* reaction MoO2Br2(g) + 5 SiH2I2(g) → MoSi2(s) + SiBr2(g) + 2 SiO(g) + 5 H2(g) + 10 I(g): CCSD(T) with measured sublimation enthalpies and rev-vdW-DF2's formation energy of the solid ΔH(298 K) of reaction 17.60 eV
* reaction Ni(dmap)2(g) + 2/3 Si3H8(g) → NiSi2(s) + 2 CH3N(CH3)CH2C(CH3)O(g) + 11/3 H2(g), dmap: 1-dimethylamino-2-propoxide: CCSD(T) with measured sublimation enthalpies and rev-vdW-DF2's formation energy of the solid ΔH(298 K) of reaction -0.33 eV
* reaction Ir(MeCp)(chd)(g) + 3/16 chd(g) → Ir(s) + cyclo[C(CH2)CHCHCHCH](g) + C6H6(g) + 9/8 CH4(g), chd: 1,3-cyclohexadiene: CCSD(T) with measured sublimation enthalpies ΔH(298 K) of reaction -0.03 eV
* reaction Ru(dmbd)(CO)3(g) + H2(g) → Ru(s) + 3 C2H4(g) + 3 CO(g), dmbd: 2,3-dimethylbutadiene: CCSD(T) with measured sublimation enthalpies ΔH(298 K) of reaction 2.99 eV